Calculated properties

compound; symmetry; system; method; remark; result
AlH(CH₃) on Al/Ni-terminated NiAl(110) with preadsorbed acac (2.4 nm⁻²); -; 1.64 nm² cell, acac: acetylacetonate; optB88-vdW//rev-vdW-DF2; "the same calculation in rev-vdW-DF2 missed its lab check on clean surfaces; the clean surface's cell may differ in width"; adsorption energy difference from the bare surface (positive if weaker) -0.51 eV
baddeleyite (ZrO₂); -; Os replacing Zr (Os_Zr), charge +1, spin 3/2, about C1 symmetry, nucleus: O with 1 Os at 1.94 Å and 2 Zr at 2.12 to 2.13 Å, 1.94 Å from the atom with the most spin; DFT-HSE06; -; "¹⁷O Fermi contact term -3.43 MHz; anisotropic part b of the ¹⁷O hyperfine interaction (A∥ = a_iso + 2b) -3.82 MHz; ¹⁷O nuclear quadrupole coupling e²Qq/h -4.11 MHz; asymmetry parameter η 0.39; Voronoi atomic spin population ρ 0.107 electrons; s-orbital spin population in the atom's PAW sphere 0.002 electrons"
a-In–Ga–Zn–O with cation ratio In:Ga:Zn = 3:2:1; -; O atom (neighbours Ga at 1.83 Å (which has 4 O), Zn at 2.13 Å (6 O), In at 2.23 Å (5 O), In at 2.29 Å (6 O)), defect-free, quenched sample 5, 1 eV broadening, energy scale calibrated to ZnO's measured peak; LAK with a full core hole on r2SCAN geometries; "such values missed their lab check; a learned potential made the glass"; "O K-edge XANES onset energy at σ = 0.25 Mb 532.00 eV; O K-edge XAS intensity-weighted average energy (IWAE, 528–548 eV) 538.28 eV; position of the 1st of 2 absorption peaks at the O K edge 533.7 eV; energy position of oxygen K-edge XANES peak 2 of 2 535.2 eV"
bixbyite In₂O₃; -; vacancy on the In sublattice adjacent to Zn replacing In (V_In–Zn_In), on the In site with 6 O neighbours at a mean 2.18 Å and the In site with 6 O neighbours at a mean 2.19 Å, net spin 4 μB at charge +2 and 3 μB at charge +1; HISS; "the same atoms are lower as another defect; the spin is unsure; the host also self-traps holes; such values missed their lab check"; vertical excitation energy from the VBM to the defect level, initial charge state +2 2.21 eV
bare monoclinic HfO2(-111); -; "C atom (in C3H7O; bonded to 3 H and C; one of 2 alike) of the adsorbed product of the step Ti(OiPr)4 → Ti(OiPr)3* + OiPr*, coverage 0.76 per nm²"; PBEsol ΔSCF on r2SCAN+rVV10 geometries; "not checked against measurements; the product may have lower forms"; core-level C 1s binding-energy shift (relative to C bonded to 3 H and C in gaseous Ti(OiPr)4) -0.58 eV
ferroelectric orthorhombic (Pca2_1) HfO₂ with 1.56% uncompensated oxygen vacancies (per O site); -; (001) film at 0% biaxial strain, Hf32O63 cell, lowest unconstrained path found for polarization reversal in 32 formula units; DFT-r2SCAN; "not checked against measurements; a path that begins at a vacancy wasn't tried"; polarization switching barrier 38.7 meV per formula unit
B4 ZnO; -; Na replacing Zn adjacent to Cu replacing Zn (Na_Zn–Cu_Zn), charge 0, spin 1, about Cs symmetry, nucleus: O with 1 Cu at 1.84 Å, 2 Zn at 1.97 Å and 1 Na at 2.25 Å, 1.84 Å from the atom with the most spin; DFT-HSE06; -; "¹⁷O Fermi contact term -20.8 MHz; anisotropic part b of the ¹⁷O hyperfine interaction (A∥ = a_iso + 2b) -20.9 MHz; Voronoi atomic spin population ρ 0.300 electrons; s-orbital spin population in the atom's PAW sphere 0.007 electrons; net p-electron spin within the atom's projector augmented-wave sphere 0.257 electrons"
rearranged form of bare C54-TiSi₂(001), after adsorbing 15.3 O per nm²; -; 1.57 nm² cell; r2SCAN+rVV10; "a rebuilt layer, which a real surface needn't reach; from a provisional projection"; "mean Si–Ti back-bond ICOHP on the unmodified surface (bonds that stay intact, surface Si later lifted and bonded to 4 added O) -1.65 eV; mean post-modification ICOHP of the unbroken back bonds to titanium for a lifted surface silicon atom bonded to 4 of the added oxygen atoms -0.31 eV"
zinc-blende InP; F4̄3m; Ga replacing P (Ga_P), in its lowest form at each charge; DFT-HSE06; the spin is unsure; "change in defect formation energy at -1.5% volumetric strain under hydrostatic deformation, charge state 0 69 meV; change in defect formation energy at +1.5% volumetric strain under hydrostatic deformation, charge state 0 -70 meV; ΔE_f at -2% biaxial strain in the (001) plane, lowest-energy defect orientation, q = 0 -52 meV; ΔE_f at +2% biaxial strain in the (001) plane, lowest-energy defect orientation, q = 0 -142 meV; change in defect formation energy at -1% strain under uniaxial stress along [110] for charge state 0, most favorable orientation 3 meV; change in defect formation energy at +1% strain under uniaxial stress along [110] for charge state 0, most favorable orientation -60 meV"
amorphous ternary oxide containing indium and gallium in a mole ratio of 1 to 1; -; In atom (bonded to 5 O at 2.04 to 2.42 Å), defect-free, quenched sample 5; HSE06 on r2SCAN geometries; "such values missed their lab check, which had only other elements; a learned potential made the glass"; QCC C_Q for In-115 -378 MHz
TiC; Fm-3m; dissolved Sc, rich limits set by the pure elements or spontaneous vacancies, ignoring other compounds; PBEsol on r2SCAN geometries; "the same calculation in r2SCAN missed its lab check; this route is in doubt"; "equilibrium activation energy for diffusion by the Ti vacancy mechanism, relative to its most stable site (Ti-rich limit) 10.74 eV; C-rich equilibrium activation enthalpy of diffusion via V_Ti, with its most stable site as the zero of energy 10.07 eV"
β-Si3N4(10-10) with 4.5 NH2 and 4.5 NH per nm²; -; "band of the wag of NH2 bonded to Si (the higher in wavenumber of 2 such; one mode per cell) at the reacting site after the step N-H* + HfCl4 → N-HfCl3* + HCl, 1.3 nm² cell"; rev-vdW-DF2; "such values missed their lab check in r2SCAN+rVV10; the product may have lower forms"; ν̃_harm 755 1/cm
Ru(CO)₄* → Ru(CO)₃* + CO* on Ru(0001) with 7.9 CO/nm² preadsorbed; -; 1.02 nm² cell; harmonic transition-state theory on RPBE//rev-vdW-DF2; "a ligand is bound by another atom than usual; only an estimate, as no saddle converged; may be too fast, as any rise to the separated fragments isn't counted"; "log10 of the forward rate coefficient in s⁻¹ at 200 °C 9.5; log10 of the forward rate coefficient in s⁻¹ at 300 °C 10.0; log10 of the forward rate coefficient in s⁻¹ at 400 °C 10.4"
single V atom on free-standing monolayer 1H-MoSe₂ with a single Mo vacancy; -; -; rev-vdW-DF2 on r2SCAN+rVV10 geometries; "not checked against measurements; a trap on the path costs more to leave; leaving the opening costs more"; barrier to cross the sheet from its landing position 0.00 eV
formation of W(CH₂)(CH₃)₅ and H₂ from W(CH₃)₆ and a free H atom via gas-phase abstraction; -; -; r2SCAN-D4//ωB97X-D3(BJ); "the same calculation in ωB97M-V missed its lab check on transition metals' reaction enthalpies; a species has a lower, rearranged form"; ΔH_rxn at 298 K -42.7 kJ mol⁻¹
silyl-transfer reaction WOF₄ + SiHCl₃ → WO(SiCl₃)F₃ + HF in the gas phase; -; -; ωB97X-D3(BJ) (ωB97X-V for some structures); -; "activation entropy ΔS‡ at 298 K and 1 bar for the singlet pathway from isolated reactants -160.3 J/(mol K); ZPVE term in the enthalpy barrier for the singlet channel with respect to infinitely separated reactants -5.6 kJ mol⁻¹"
a-In–Ga–Zn–O with cation ratio In:Ga:Zn = 2:1:3; -; "In atom (neighbours O at 2.03, 2.05, 2.11 and 2.12 Å; nearest metal Zn at 3.15 Å; 2.53 Å from the defect) at interstitial H (charge +1; as a hydroxyl; nearest metals In at 2.5 Å, In at 2.7 Å, In at 2.8 Å, Zn at 2.9 Å and Zn at 3.1 Å)"; HSE06 ΔSCF on r2SCAN geometries; "not checked against measurements; a learned potential made the glass; without the cell's charged background, about 0.2 eV higher per unit of positive charge"; core-electron binding energy shift ΔCEBE of In 3d from the In mean in the defect-free film 0.67 eV
PtCoO2; R-3m; delafossite structure, in shear on (0001) along [0-110], other stresses relaxed; DFT-r2SCAN; run without spin, though a magnetic state lies lower at the highest stress; "strain along the plane normal under 21% shear -1.1 %; strain along the plane normal under 24.5% shear -1.3 %; strain along the plane normal under 28% shear -1.4 %; strain along the plane normal under 31.5% shear -1.2 %; strain along the plane normal under 35% shear -0.5 %; strain along the plane normal under 38.5% shear 1.3 %"
TS1 (Zn(OH)(H₂O)₂-SH + HCl, Zn–S cleavage, ZnS cluster model, aq.); -; "3 further explicit waters, etchant at 1 mol/L, its parts already together, a path on which the metal first binds the new group; at this point: Zn-Cl forms"; ωB97M-V/SMD//B3LYP-D4; -; "WBI of the Zn–S bond to the leaving group 0.40; IAO partial charge of the central Zn 1.46 e; q_IAO(leaving S) -0.82 e; Zn-Cl WBO (bond being formed) 0.05"
a single Cu adatom at a close-packed step of V(110); -; -; DFT-PBEsol; "the same calculation in r2SCAN+rVV10 missed its lab check on barriers; a lower route may have been missed"; E_a for step descent by exchange (initial state at the upper step edge) 0.500 eV
fluorinated β-Ga₂O₃ (010) surface with an F coverage of 11.6 nm⁻²; -; ligand transfer F* + SiF3Cl → Cl* + SiF4, which hands Cl to a top Ga atom (originally bonded to 3 F and 2 O), 1.37 nm² cell; RPBE//r2SCAN+rVV10; "not checked against measurements; includes a rearrangement after desorption; the ligand ends on another atom; the surface is metastable, as it has a lower form"; E_des of the gaseous product -1.40 eV
AlCl₂(ads) on RuAl(110) with Al/Ru termination; -; -; optB88-vdW//rev-vdW-DF2; the same calculation in rev-vdW-DF2 missed its lab check; formation energy referenced to solid Al and gas-phase HCl and H₂ -4.06 eV
amorphous ternary oxide containing indium and gallium in a mole ratio of 3 to 1; -; "In atom (bonded to 6 O; 3.74 Å from the defect) at interstitial H (charge +1; as a hydroxyl; nearest metals Ga at 2.4 Å, In at 2.6 Å, In at 2.7 Å, In at 3.4 Å and In at 3.6 Å)"; DFT-r2SCAN; "such values missed their lab check, which had only other elements; a learned potential made the glass"; "QCC C_Q for In-115 -221 MHz; electric field gradient asymmetry parameter 0.29"
amorphous ternary oxide containing gallium and zinc in a mole ratio of 2 to 1; -; "O atom (bonded to 3 Ga; 3.14 Å from the defect) at an O vacancy (charge 0; the missing O was bonded to 2 Ga and 1 Zn; nearest metals Zn at 1.3 Å, Ga at 1.6 Å, Ga at 2.8 Å, Ga at 3.2 Å and Ga at 3.5 Å)"; LAK on r2SCAN geometries; "such values missed their lab check; a learned potential made the glass; includes a lasting rearrangement of the glass"; C_Q(¹⁷O) 5.30 MHz